[r2SCAN+rVV10] In(OH)3 [R3c]: formation energy = -1.4 eV per atom; vs measured: In(OH)3 (Im-3): formation enthalpy -1.33 eV/atom (298 K)
[r2SCAN] BaZn [Cmcm]: formation energy = -0.2 eV per atom